Calculated properties

monoclinic NiMnNa4Cl8 (P2/m, No. 10) by WC+U (remark: doubtful: it includes the strain energy of another functional's geometry) => mixing energy relative to Na2MnCl4 and Na2NiCl4 in the Pbam structure 1.251 meV/atom